Relaxed structures from a DFT study of interstitial Mg at the threading screw (c-type) dislocation in AlN (P63mc)

They can include metastable forms and reference structures, such as a clean host or a free molecule. Learned potentials proposed many of the starting structures, and made any amorphous part.

The defect in the dipole's cell (Al336MgN336, charge -1, net moment 1 μB), relaxed in r2SCAN:
673
Lattice="17.0646 -18.8737 2.4891 20.2065 18.8737 -2.4891 0 0 9.9566" pbc="T T T"
N 26.65 11.674 -1.411
N 15.869 14.337 -1.364
N 17.385 11.677 -1.338
N 20.464 11.7 -1.207
N 23.557 11.698 -1.232
N 18.924 14.414 -1.121
N 22.023 14.406 -1.06
Al 14.229 9.906 -1.013
Al 26.671 9.872 -0.864
Al 15.79 7.235 -0.807
Al 17.348 9.896 -0.76
Al 15.805 12.562 -0.835
N 20.477 17.114 -0.828
Al 25.091 7.207 -0.721
Al 23.554 9.897 -0.679
Al 25.126 12.575 -0.672
Al 18.884 7.202 -0.627
Al 21.986 7.206 -0.595
Al 20.446 9.9 -0.645
Al 18.901 12.599 -0.633
Al 22.011 12.591 -0.577
Al 17.343 15.295 -0.55
Al 17.324 4.514 -0.529
Al 23.518 4.519 -0.467
Al 20.418 4.511 -0.428
Al 20.463 15.286 -0.411
Al 18.863 1.817 -0.193
Al 21.939 1.818 -0.165
Al 24.994 1.827 -0.221
N 4.935 4.517 -0.114
Al 17.293 -0.878 0.124
Al 20.4 -0.879 0.125
Al 1.843 0.885 0.066
Al 4.924 0.884 0.081
Al 32.912 0.88 0.108
Al 36.029 0.877 0.089
N 7.99 4.626 0.1
Al 14.104 -0.922 0.218
Al 23.487 -0.876 0.183
N 9.341 2.087 0.183
N 32.844 4.49 0.15
Al 7.955 0.927 0.253
Al 26.525 -0.906 0.385
N 9.598 7.218 0.415
Al 15.761 -3.582 0.512
Al 6.468 3.601 0.479
N 11.07 -4.515 0.608
Al 25.064 -3.583 0.586
N 11.158 4.519 0.6
N 11.149 9.897 0.561
N 29.762 -4.494 0.686
Al 11.062 1.499 0.685
N 29.697 4.416 0.673
Al 12.664 -3.538 0.836
Al 29.684 -1.379 0.813
Al 31.348 3.449 0.809
Al 7.983 6.359 0.816
N 12.705 7.215 0.774
Al 26.606 -6.317 0.924
Al 9.453 3.783 0.891
N 28.186 7.165 0.891
N 14.257 9.903 0.887
Al 28.085 -3.705 1.006
N 26.638 9.865 1.037
N 7.988 -4.496 1.059
N 31.486 -1.918 1.056
N 12.864 1.971 1.051
N 14.269 4.563 1.116
N 15.807 7.217 1.093
N 17.363 9.899 1.138
N 15.827 12.584 1.056
Al 11.133 -6.3 1.184
N 9.574 -1.744 1.227
N 26.562 4.518 1.179
Al 11.116 6.318 1.181
N 25.058 7.201 1.176
N 23.537 9.902 1.221
N 25.102 12.591 1.23
Al 9.574 -9.009 1.322
Al 29.736 -6.283 1.286
N 4.916 -4.48 1.345
Al 29.784 6.225 1.261
N 18.887 7.189 1.273
N 21.974 7.196 1.306
Al 12.671 9.012 1.33
N 20.446 9.902 1.255
N 18.915 12.614 1.266
N 22.007 12.605 1.323
N 17.369 15.33 1.342
N 17.323 4.481 1.37
N 23.495 4.494 1.433
Al 9.572 -3.626 1.515
N 6.449 -1.779 1.526
N 20.409 4.484 1.472
Al 28.226 8.958 1.473
Al 14.229 11.702 1.469
N 20.472 15.308 1.487
Al 8.023 -6.311 1.556
Al 31.341 -3.66 1.596
N 34.424 -1.727 1.57
N 15.744 1.752 1.607
N 27.877 1.825 1.584
Al 12.694 3.69 1.575
Al 14.228 6.355 1.592
Al 15.784 9.017 1.63
N 3.374 -1.77 1.656
N 18.84 1.775 1.707
N 21.917 1.781 1.737
N 24.936 1.792 1.676
Al 28.125 3.662 1.703
Al 26.635 6.317 1.672
Al 25.097 8.991 1.735
Al 26.66 11.641 1.671
Al 17.348 11.694 1.741
Al 15.771 14.395 1.695
Al 17.321 6.305 1.834
Al 18.889 8.996 1.811
Al 23.558 11.688 1.847
Al 6.481 -3.614 1.916
Al 15.754 3.612 1.939
Al 20.426 6.303 1.941
Al 23.53 6.309 1.897
Al 21.992 9 1.85
Al 20.448 11.697 1.869
N 17.283 -0.928 2.02
N 20.397 -0.919 2.027
N 1.833 0.928 1.964
N 4.927 0.931 1.986
N 35.993 0.94 1.98
N 32.777 1.039 2.033
Al 25.055 3.622 2.033
Al 18.891 14.4 1.952
Al 22.013 14.383 2.017
Al 3.371 -3.6 2.068
N 14.08 -0.978 2.138
N 23.49 -0.921 2.09
N 7.96 0.938 2.116
Al 18.857 3.608 2.11
Al 21.958 3.611 2.139
Al 7.899 -0.89 2.225
Al 32.811 -0.886 2.218
Al 10.684 -0.726 2.207
Al 29.256 0.712 2.158
Al 14.114 0.949 2.211
Al 20.471 17.074 2.25
N 18.897 -14.364 2.311
N 18.86 -3.609 2.289
N 21.971 -3.607 2.322
Al 4.912 -0.911 2.328
N 26.531 -0.925 2.253
Al 35.974 -0.9 2.338
N 15.779 -14.361 2.38
N 15.744 -3.62 2.408
Al 1.819 -0.906 2.354
Al 17.287 0.913 2.368
Al 20.384 0.915 2.418
Al 23.449 0.919 2.442
Al 26.407 0.907 2.398
N 10.977 0.991 2.443
N 6.487 3.625 2.384
N 17.331 -11.68 2.501
N 20.44 -11.669 2.483
N 18.879 -8.983 2.526
N 17.316 -6.298 2.506
N 20.426 -6.289 2.464
N 25.079 -3.612 2.492
N 23.531 -11.634 2.612
N 15.77 -9.003 2.631
N 21.984 -8.968 2.569
N 23.539 -6.292 2.571
N 29.544 -1.015 2.593
N 14.209 -11.682 2.672
N 14.206 -6.347 2.699
N 12.637 -3.69 2.741
Al 15.728 -1.77 2.75
Al 18.849 -1.78 2.7
Al 21.951 -1.779 2.737
Al 3.379 1.787 2.659
Al 34.425 1.788 2.705
N 9.558 3.7 2.749
N 31.304 3.672 2.733
N 8.029 6.334 2.716
Al 17.345 -15.289 2.841
Al 20.442 -15.29 2.841
N 25.1 -8.981 2.756
N 26.642 -6.31 2.825
Al 6.452 1.789 2.771
N 12.641 -9.007 2.882
Al 20.419 -4.474 2.947
N 28.162 -3.661 2.888
Al 25.036 -1.779 2.885
Al 14.246 -15.298 2.974
Al 18.89 -12.591 3.022
N 11.073 -11.706 2.979
Al 17.321 -4.48 2.988
Al 23.519 -4.475 3.049
Al 9.499 1.854 3.045
Al 4.923 4.492 2.962
Al 15.789 -12.595 3.111
Al 21.981 -12.579 3.08
Al 17.34 -9.897 3.143
Al 20.433 -9.88 3.115
Al 18.881 -7.181 3.087
Al 21.974 -7.169 3.124
N 11.086 -6.316 3.084
N 11.157 6.288 3.081
Al 23.518 -9.859 3.238
N 9.536 -9.008 3.22
Al 15.791 -7.21 3.201
N 29.763 -6.299 3.183
Al 14.24 -4.548 3.189
Al 28.11 -1.823 3.229
Al 7.984 4.531 3.232
Al 32.907 4.524 3.187
N 29.738 6.288 3.164
N 12.706 8.983 3.232
Al 12.677 -12.607 3.344
Al 14.234 -9.901 3.317
Al 25.069 -7.184 3.309
Al 26.595 -4.507 3.341
Al 12.726 -1.968 3.332
Al 31.37 1.933 3.296
N 9.434 -3.733 3.384
N 31.329 -3.651 3.441
N 28.193 8.975 3.373
N 14.269 11.68 3.371
Al 26.631 -9.866 3.492
Al 12.68 -7.219 3.48
N 7.965 -6.34 3.456
N 12.662 3.525 3.472
N 14.242 6.279 3.487
Al 9.566 7.207 3.486
N 15.807 8.982 3.529
Al 11.123 -9.924 3.617
Al 28.18 -7.18 3.609
N 28.059 3.772 3.552
N 26.59 6.344 3.57
N 25.076 9.001 3.635
Al 11.123 9.904 3.642
N 17.384 11.672 3.638
N 26.643 11.661 3.572
N 15.879 14.355 3.594
Al 11.105 -4.529 3.673
Al 11.073 4.508 3.699
Al 29.752 4.504 3.747
N 17.338 6.274 3.733
N 18.906 8.977 3.71
N 23.556 11.701 3.747
Al 9.571 -7.228 3.841
Al 29.741 -4.5 3.762
N 6.444 -3.58 3.826
N 10.971 -1.376 3.808
N 29.624 1.382 3.807
N 15.772 3.566 3.83
N 20.432 6.279 3.84
N 23.518 6.289 3.798
N 21.994 8.99 3.751
N 20.467 11.693 3.77
N 25.047 3.594 3.936
Al 12.66 7.205 3.865
N 18.941 14.394 3.854
N 22.032 14.403 3.918
N 3.359 -3.573 3.967
N 18.866 3.578 4.007
N 21.959 3.581 4.038
Al 28.218 7.185 3.961
Al 14.226 9.897 3.966
N 7.924 -0.87 4.072
N 32.912 -0.731 4.101
N 14.105 0.865 4.125
Al 26.665 9.867 4.118
Al 15.807 12.569 4.12
N 20.515 17.103 4.149
Al 7.977 -4.605 4.175
Al 9.298 -2.065 4.207
Mg 30.978 -1.692 4.168
N 4.907 -0.876 4.227
N 36.008 -0.862 4.228
N 26.515 0.878 4.247
Al 14.186 4.495 4.17
Al 15.768 7.201 4.17
Al 17.341 9.886 4.215
N 1.83 -0.874 4.252
N 17.287 0.878 4.26
N 20.399 0.884 4.315
N 23.487 0.887 4.34
Al 12.431 1.766 4.282
Al 27.95 2.034 4.282
Al 26.587 4.605 4.296
Al 18.875 7.195 4.35
Al 25.078 7.226 4.261
Al 20.443 9.894 4.333
Al 23.549 9.902 4.301
Al 18.906 12.586 4.343
Al 25.126 12.578 4.306
Al 4.914 -4.507 4.423
Al 17.297 4.501 4.446
Al 21.98 7.203 4.384
Al 22.012 12.59 4.402
Al 17.373 15.273 4.418
Al 20.412 4.506 4.549
Al 23.516 4.514 4.509
N 15.797 -1.825 4.645
N 18.883 -1.807 4.599
N 21.999 -1.803 4.638
Al 34.378 -1.764 4.618
N 3.422 1.818 4.557
Al 15.687 1.807 4.625
N 34.543 1.88 4.585
Al 20.476 15.278 4.564
N 20.448 -15.256 4.741
N 17.34 -15.249 4.74
Al 3.37 -1.808 4.74
Al 6.451 -1.812 4.663
N 6.548 1.813 4.672
N 20.439 -4.491 4.848
N 25.154 -1.795 4.792
Al 18.838 1.813 4.778
Al 21.947 1.818 4.821
Al 25.04 1.826 4.79
N 14.225 -15.23 4.864
N 18.894 -12.569 4.922
N 17.329 -4.505 4.887
N 9.729 1.86 4.904
N 4.962 4.508 4.864
N 15.779 -12.564 5.01
N 21.998 -12.562 4.981
N 17.339 -9.889 5.042
N 20.444 -9.874 5.016
N 18.887 -7.188 4.987
N 21.998 -7.176 5.025
N 23.564 -4.487 4.953
Al 1.861 0.889 5.04
Al 36.053 0.899 5.04
Al 17.344 -17.083 5.142
N 23.548 -9.863 5.138
N 15.792 -7.228 5.099
N 14.267 -4.622 5.084
Al 17.336 -0.88 5.092
Al 20.432 -0.878 5.104
Al 4.965 0.881 5.07
Al 33.058 0.922 5.143
N 31.652 2.12 5.14
N 8.072 4.522 5.122
N 32.949 4.651 5.082
N 12.661 -12.537 5.232
N 14.218 -9.878 5.214
N 25.111 -7.186 5.208
N 26.685 -4.496 5.235
N 12.913 -2.085 5.166
N 28.387 -1.782 5.167
Al 14.298 -0.926 5.244
Al 23.552 -0.872 5.169
Al 8.154 0.922 5.18
Al 26.74 -0.862 5.345
Al 18.894 -14.389 5.39
N 26.666 -9.877 5.391
N 12.653 -7.216 5.382
Al 18.885 -3.574 5.368
Al 21.99 -3.57 5.402
N 9.613 7.207 5.383
Al 15.793 -14.389 5.464
N 11.095 -9.9 5.517
N 28.229 -7.191 5.509
Al 20.436 -6.269 5.543
Al 15.788 -3.597 5.473
Al 6.494 3.584 5.474
N 11.154 9.893 5.54
Al 17.346 -11.692 5.58
Al 20.438 -11.68 5.561
Al 18.89 -8.981 5.604
Al 21.982 -8.965 5.65
Al 17.341 -6.285 5.58
N 11.093 -4.517 5.572
Al 25.103 -3.562 5.583
Al 29.929 1.496 5.626
N 11.181 4.512 5.592
N 29.732 4.512 5.636
Al 14.243 -11.681 5.741
Al 23.521 -11.659 5.701
Al 15.801 -9.006 5.71
N 9.543 -7.215 5.741
Al 23.539 -6.265 5.653
N 29.819 -4.498 5.671
Al 11.187 -1.506 5.661
Al 25.084 -8.971 5.835
Al 14.269 -6.357 5.791
Al 9.589 3.533 5.812
Al 31.464 3.825 5.832
Al 8.025 6.303 5.787
N 12.702 7.202 5.761
Al 26.643 -6.274 5.901
Al 12.799 -3.782 5.871
Al 28.229 -3.54 5.927
N 28.183 7.196 5.865
N 14.259 9.889 5.865
Al 12.681 -9.009 5.959
N 9.384 -1.972 6.02
N 26.646 9.893 6.018
N 15.849 12.543 6.02
Al 11.128 -11.699 6.061
Al 11.132 -6.317 6.149
N 7.977 -4.562 6.079
N 28.121 1.901 6.14
N 14.258 4.493 6.052
N 15.802 7.195 6.065
N 17.367 9.878 6.113
N 12.674 1.74 6.222
N 26.588 4.542 6.189
Al 11.115 6.296 6.171
N 18.891 7.183 6.25
N 25.067 7.211 6.16
N 20.451 9.897 6.234
N 23.541 9.906 6.2
N 18.924 12.599 6.246
N 25.113 12.604 6.206
Al 9.577 -9.01 6.296
Al 29.747 -6.274 6.268
N 4.918 -4.475 6.323
N 31.508 -1.82 6.279
N 17.327 4.483 6.348
Al 29.775 6.282 6.255
N 21.98 7.192 6.284
Al 12.673 9.001 6.31
N 22.014 12.605 6.302
N 17.397 15.3 6.328
N 20.422 4.48 6.449
N 23.516 4.483 6.409
Al 14.24 11.685 6.444
Al 9.552 -3.691 6.543
Al 31.373 -3.635 6.534
N 34.516 -1.78 6.519
N 15.799 1.78 6.528
Al 12.675 3.623 6.506
Al 14.223 6.309 6.545
Al 28.228 8.982 6.453
N 20.488 15.303 6.464
Al 8.018 -6.352 6.558
N 3.4 -1.769 6.641
N 6.501 -1.75 6.559
Al 28.162 3.637 6.639
Al 15.784 8.999 6.604
Al 26.681 11.678 6.65
N 18.872 1.778 6.678
N 21.973 1.78 6.717
N 25.101 1.769 6.683
Al 26.647 6.334 6.666
Al 25.105 9.004 6.716
Al 17.364 11.665 6.72
Al 15.852 14.298 6.704
Al 17.324 6.304 6.812
Al 18.895 8.988 6.789
Al 21.999 8.998 6.828
Al 20.459 11.691 6.849
Al 23.569 11.694 6.825
Al 6.489 -3.609 6.895
Al 30.091 -0.955 6.873
N 1.884 0.927 6.94
N 36.106 0.935 6.942
Al 15.762 3.616 6.916
Al 20.432 6.3 6.918
Al 23.539 6.305 6.873
Al 18.919 14.382 6.935
N 17.393 -17.042 7.034
Al 3.379 -3.599 7.049
N 17.333 -0.926 6.998
N 20.435 -0.917 7.004
N 4.981 0.932 6.964
N 33.185 0.923 6.992
Al 25.085 3.619 7.014
Al 22.029 14.383 6.996
N 14.292 -0.941 7.109
N 23.557 -0.918 7.062
Al 32.994 -0.903 7.148
N 8.178 0.978 7.099
Al 18.868 3.609 7.083
Al 21.975 3.61 7.12
Al 8.13 -0.949 7.171
Al 11.57 0.71 7.197
N 30.343 0.785 7.211
Al 14.351 0.887 7.221
Al 20.496 17.07 7.227
N 18.913 -14.362 7.29
N 18.881 -3.606 7.268
N 21.994 -3.602 7.3
Al 1.849 -0.906 7.332
Al 4.955 -0.909 7.311
N 26.753 -0.933 7.256
Al 36.027 -0.905 7.294
Al 17.333 0.916 7.341
N 15.807 -14.343 7.364
N 20.438 -6.289 7.442
N 15.77 -3.621 7.379
N 11.27 -1.007 7.427
Al 20.422 0.917 7.391
Al 23.536 0.923 7.408
Al 26.737 0.979 7.352
N 6.511 3.622 7.369
N 17.345 -11.671 7.479
N 20.454 -11.672 7.462
N 18.889 -8.982 7.504
N 21.997 -8.974 7.549
N 17.329 -6.298 7.482
N 25.115 -3.597 7.476
N 23.558 -11.665 7.596
N 14.24 -11.632 7.642
N 15.784 -8.986 7.61
N 23.552 -6.286 7.551
Al 3.418 1.787 7.634
N 25.108 -8.985 7.732
N 14.224 -6.33 7.692
N 12.695 -3.703 7.73
Al 18.883 -1.777 7.681
Al 21.989 -1.772 7.711
Al 6.53 1.771 7.706
Al 34.607 1.792 7.718
Al 31.728 1.885 7.694
N 9.617 3.686 7.717
N 31.364 3.724 7.679
N 8.043 6.345 7.678
Al 17.361 -15.285 7.82
Al 20.46 -15.29 7.819
N 26.66 -6.314 7.793
N 28.235 -3.654 7.827
Al 15.803 -1.785 7.771
Al 25.114 -1.746 7.833
Al 14.263 -15.264 7.94
N 12.648 -8.989 7.861
Al 20.435 -4.472 7.925
Al 4.937 4.486 7.944
Al 18.9 -12.589 8
N 11.087 -11.672 7.97
N 11.091 -6.287 8.05
Al 17.338 -4.482 7.962
Al 23.54 -4.465 8.029
Al 12.754 -1.858 8.034
Al 15.801 -12.577 8.084
Al 21.994 -12.587 8.062
Al 17.348 -9.889 8.122
Al 20.441 -9.882 8.094
Al 18.89 -7.18 8.065
Al 21.985 -7.17 8.102
N 11.161 6.311 8.072
Al 23.532 -9.876 8.214
N 9.539 -8.981 8.198
Al 15.804 -7.199 8.188
N 29.78 -6.3 8.169
Al 14.27 -4.529 8.216
Al 8.014 4.546 8.162
Al 32.932 4.524 8.217
N 29.726 6.242 8.158
N 12.709 8.997 8.209
Al 12.726 -12.516 8.337
Al 14.249 -9.87 8.298
Al 25.08 -7.185 8.281
Al 26.631 -4.509 8.278
Al 9.529 1.966 8.307
N 14.267 11.688 8.345
N 31.43 -3.731 8.434
N 9.585 -3.53 8.44
Al 28.122 -1.914 8.396
N 12.815 3.729 8.375
N 14.282 6.336 8.446
N 28.194 8.964 8.354
Al 26.636 -9.877 8.468
Al 12.684 -7.202 8.454
N 8.004 -6.279 8.453
N 28.087 3.545 8.547
Al 9.568 7.211 8.469
N 15.816 9.003 8.504
Al 11.125 -9.895 8.6
Al 28.188 -7.183 8.588
N 26.612 6.299 8.559
N 25.086 8.992 8.613
Al 11.12 9.9 8.62
Al 11.175 -4.509 8.671
Al 29.768 -4.507 8.744
N 29.902 -1.264 8.71
Al 29.766 4.424 8.729
Al 11.145 4.527 8.659
N 17.349 6.285 8.714
N 18.91 8.982 8.69
N 21.996 8.992 8.728
Al 9.587 -7.202 8.832
N 6.475 -3.565 8.787
N 11.282 1.364 8.793
N 15.801 3.58 8.826
N 20.437 6.283 8.818
N 23.522 6.289 8.771
Al 12.676 7.222 8.831
N 3.378 -3.572 8.948
N 25.032 3.586 8.907
N 32.989 -0.861 9.024
N 18.88 3.58 8.983
N 21.96 3.584 9.018
Al 28.223 7.168 8.95
Al 8.058 -4.494 9.134
N 8.141 -0.865 9.085
Al 30.014 0.662 9.078
N 14.328 0.865 9.067
Al 31.566 -2.02 9.176
Al 9.809 -1.768 9.241
N 1.851 -0.876 9.231
N 4.962 -0.875 9.204
N 36.033 -0.87 9.198
N 17.338 0.878 9.239
Al 12.951 2.061 9.196
Al 26.623 4.524 9.246
Al 14.267 4.604 9.17
N 20.402 0.882 9.288
N 23.458 0.876 9.296
N 26.48 0.852 9.267
Al 4.943 -4.494 9.399
N 3.39 1.819 9.532
Al 6.557 -1.804 9.579
N 18.846 -1.808 9.581
N 21.952 -1.81 9.609
Al 34.463 -1.799 9.625
N 6.464 1.83 9.601
N 31.43 1.817 9.582
N 34.487 1.82 9.616
N 20.466 -15.255 9.719
N 17.361 -15.248 9.723
Al 3.404 -1.806 9.711
N 15.714 -1.811 9.673
N 25.033 -1.825 9.725
Al 15.792 1.813 9.667
Al 27.987 1.823 9.65
N 20.419 -4.493 9.825
N 14.25 -15.236 9.85
N 18.897 -12.565 9.9
N 17.301 -4.497 9.865
N 23.531 -4.501 9.928
N 12.536 -1.863 9.893
N 15.784 -12.554 9.984
N 22.003 -12.567 9.961
N 17.331 -9.878 10.021
N 20.44 -9.874 9.994
N 18.875 -7.184 9.966
N 21.985 -7.181 10.001
Al 17.408 -17.083 10.123
N 23.542 -9.87 10.112
N 15.766 -7.197 10.085
N 14.186 -4.522 10.107
N 12.678 -12.538 10.237
N 14.215 -9.871 10.197
N 25.087 -7.21 10.18
N 26.61 -4.577 10.177
N 27.973 -2.011 10.217
Al 18.865 -3.575 10.346
Al 15.811 -14.376 10.436
Al 18.909 -14.384 10.368
N 26.663 -9.877 10.369
N 12.636 -7.208 10.352
Al 21.967 -3.574 10.377
Al 20.441 -11.68 10.54
N 11.088 -9.906 10.498
N 28.215 -7.196 10.489
Al 20.426 -6.27 10.52
Al 17.347 -11.684 10.558
Al 18.886 -8.977 10.583
Al 21.978 -8.968 10.625
Al 17.328 -6.277 10.563
Al 23.525 -6.275 10.626
Al 14.253 -11.672 10.733
Al 23.526 -11.662 10.67
Al 15.791 -8.987 10.691
N 9.544 -7.209 10.729
Al 25.074 -8.984 10.812
Al 14.226 -6.304 10.764
Al 12.675 -9.003 10.938
Al 11.119 -11.713 11.04
N 17.365 -17.053 12.023
